First-principles data

Within DFT (r2SCAN), the (0001) surface of La2CoSi3 [P6/mmm] (ending in 2 La over CoSi3) is found to have a work function of 3.20 eV. the (100) L21 Co2TaAl surface (terminated by half a layer of Co over TaAl) was studied in DFT (r2SCAN), where its work function equals 4.18 eV. Within DFT (r2SCAN), the (01-12) surface of InGaO2 [R-3m] (ending in O over InGa) is found to have a work function of 5.02 eV. Within DFT (r2SCAN), the (001) La3Ni2B2N3 surface [I4/mmm] (terminated by LaN over LaN and B) is found to have a work function of 1.71 eV. the (110) OsAl surface [Pm-3m] (terminated by OsAl over OsAl) was studied in DFT (r2SCAN), where its work function equals 4.90 eV. Within DFT (r2SCAN), the (001) Sc5Ir4Ag surface [P4/mmm] (terminated by Sc over Ir, Sc, Ir, Sc, Ir, Sc and Ir) is found to have a work function of 3.93 eV. Within DFT (r2SCAN), the (10-14) surface of BeB12C2 [R-3m] (ending in Be over 3 B) is found to have a work function of 5.10 eV. the (130) Zr3InN surface [Cmcm] (terminated by In over 3 Zr) was studied in DFT (r2SCAN), where its work function equals 3.74 eV.